## bcc tantalum
DFT (PBE) results
ρ_calc: 16.44 g/cc
mean distance to the closest neighbouring atom: 2.874 Å
a: 3.319 Å
closest interatomic contact involving tantalum: 2.874 Å
expt.: density = 16600 kg/m³ (at STP), a = 3.298 Å (bcc, 298 K, X-ray diffraction)